crystal; space group; functional; near-Fermi-level density of states (DOS, window half-width ≈ 0.2 eV) [states/eV per atom]; Fermi-surface average of v_F [10⁵ m/s]
TiPdNiSi; F-43m; OFR2; 0.612; 3.249